| Formula | Case | Theory | Theoretical bandgap [eV] |
|---|---|---|---|
| SnZnS2 | nanosheet, two layers, turned 180°, S over a hollow | HSE06 | 0.00 |